1. CuPt-type PdAg: DFT (r2SCAN) Drude plasma frequency 6.41 eV, r.m.s. Fermi speed 7.10 ×10⁵ m/s, ρλ 9.52 ×10⁻¹⁶ Ω m², smallest principal plasma frequency 5.95 eV, Drude plasma energy (maximum over directions) 6.64 eV, resistivity–mean free path product along the best axis 8.18 ×10⁻¹⁶ Ω m²
2. In3 La3 Pd2 in #189: DFT (r2SCAN) Drude plasma frequency 3.28 eV, r.m.s. Fermi speed 3.93 ×10⁵ m/s, ρλ 19.2 ×10⁻¹⁶ Ω m², smallest principal plasma frequency 2.75 eV, Drude plasma energy (maximum over directions) 4.14 eV, resistivity–mean free path product along the best axis 11.4 ×10⁻¹⁶ Ω m²
3. ZrIrPdSn in F-43m: DFT (r2SCAN) Drude plasma frequency 4.21 eV, r.m.s. Fermi speed 4.41 ×10⁵ m/s, ρλ 12.8 ×10⁻¹⁶ Ω m²
4. Ni1 Pt4 Ta1 in #65: DFT (r2SCAN) Drude plasma frequency 4.68 eV, r.m.s. Fermi speed 4.39 ×10⁵ m/s, ρλ 11.5 ×10⁻¹⁶ Ω m², smallest principal plasma frequency 3.22 eV, Drude plasma energy (maximum over directions) 5.40 eV, resistivity–mean free path product along the best axis 8.87 ×10⁻¹⁶ Ω m²
5. La4 O4 Sb3 in #38: DFT (r2SCAN) Drude plasma frequency 2.71 eV, r.m.s. Fermi speed 7.17 ×10⁵ m/s, ρλ 50.4 ×10⁻¹⁶ Ω m², smallest principal plasma frequency 0.32 eV, Drude plasma energy (maximum over directions) 3.53 eV, resistivity–mean free path product along the best axis 29.8 ×10⁻¹⁶ Ω m²
6. Cu1 Ni1 Sc1 Si2 in #119: DFT (r2SCAN) Drude plasma frequency 5.31 eV, r.m.s. Fermi speed 6.52 ×10⁵ m/s, ρλ 11.7 ×10⁻¹⁶ Ω m², smallest principal plasma frequency 4.73 eV, Drude plasma energy (maximum over directions) 6.32 eV, resistivity–mean free path product along the best axis 8.38 ×10⁻¹⁶ Ω m²
7. Cs1 Cu2 Mn3 Te6 in #12: r2SCAN+rVV10 Drude plasma frequency 2.08 eV, r.m.s. Fermi speed 3.40 ×10⁵ m/s, ρλ 43.3 ×10⁻¹⁶ Ω m², smallest principal plasma frequency 1.60 eV, Drude plasma energy (maximum over directions) 2.38 eV, resistivity–mean free path product along the best axis 34.4 ×10⁻¹⁶ Ω m²
8. Al4 Mg1 Y1 in #164: DFT (r2SCAN) Drude plasma frequency 3.95 eV, r.m.s. Fermi speed 5.30 ×10⁵ m/s, ρλ 18.2 ×10⁻¹⁶ Ω m², smallest principal plasma frequency 3.66 eV, Drude plasma energy (maximum over directions) 4.09 eV, resistivity–mean free path product along the best axis 16.9 ×10⁻¹⁶ Ω m²
9. Ca1 Pt1 Sn1 in #189: DFT (r2SCAN) Drude plasma frequency 3.82 eV, r.m.s. Fermi speed 5.51 ×10⁵ m/s, ρλ 20.5 ×10⁻¹⁶ Ω m², smallest principal plasma frequency 3.35 eV, Drude plasma energy (maximum over directions) 4.04 eV, resistivity–mean free path product along the best axis 19.3 ×10⁻¹⁶ Ω m²
10. Sr2CaAu4Al3 in P-4m2: DFT (r2SCAN) Drude plasma frequency 4.07 eV, r.m.s. Fermi speed 5.33 ×10⁵ m/s, ρλ 17.3 ×10⁻¹⁶ Ω m², smallest principal plasma frequency 2.83 eV, Drude plasma energy (maximum over directions) 4.56 eV, resistivity–mean free path product along the best axis 13.6 ×10⁻¹⁶ Ω m²
11. MgSc2Nb3N6 in C2/m: DFT (r2SCAN) Drude plasma frequency 3.32 eV, r.m.s. Fermi speed 4.16 ×10⁵ m/s, ρλ 21.5 ×10⁻¹⁶ Ω m², smallest principal plasma frequency 2.01 eV, Drude plasma energy (maximum over directions) 4.67 eV, resistivity–mean free path product along the best axis 12.3 ×10⁻¹⁶ Ω m²
12. Au5 Ge1 Pd6 in #71: DFT (r2SCAN) Drude plasma frequency 4.91 eV, r.m.s. Fermi speed 7.62 ×10⁵ m/s, ρλ 16.3 ×10⁻¹⁶ Ω m², smallest principal plasma frequency 4.68 eV, Drude plasma energy (maximum over directions) 5.21 eV, resistivity–mean free path product along the best axis 14.1 ×10⁻¹⁶ Ω m²
13. Ag8 Au1 In2 in #12: DFT (r2SCAN) Drude plasma frequency 7.10 eV, r.m.s. Fermi speed 11.5 ×10⁵ m/s, ρλ 11.7 ×10⁻¹⁶ Ω m², smallest principal plasma frequency 6.91 eV, Drude plasma energy (maximum over directions) 7.41 eV, resistivity–mean free path product along the best axis 11.0 ×10⁻¹⁶ Ω m²
14. Hf2 Ni1 Zn1 in #123: DFT (r2SCAN) Drude plasma frequency 3.35 eV, r.m.s. Fermi speed 3.24 ×10⁵ m/s, ρλ 15.6 ×10⁻¹⁶ Ω m², smallest principal plasma frequency 2.41 eV, Drude plasma energy (maximum over directions) 3.73 eV, resistivity–mean free path product along the best axis 12.5 ×10⁻¹⁶ Ω m²
15. Ag1 Ni1 Sb2 in #164: DFT (r2SCAN) Drude plasma frequency 5.47 eV, r.m.s. Fermi speed 8.44 ×10⁵ m/s, ρλ 14.4 ×10⁻¹⁶ Ω m², smallest principal plasma frequency 4.13 eV, Drude plasma energy (maximum over directions) 6.03 eV, resistivity–mean free path product along the best axis 12.1 ×10⁻¹⁶ Ω m²
16. Au4 Sr1 in #139: DFT (r2SCAN) Drude plasma frequency 5.12 eV, r.m.s. Fermi speed 9.12 ×10⁵ m/s, ρλ 17.5 ×10⁻¹⁶ Ω m², smallest principal plasma frequency 5.02 eV, Drude plasma energy (maximum over directions) 5.31 eV, resistivity–mean free path product along the best axis 17.4 ×10⁻¹⁶ Ω m²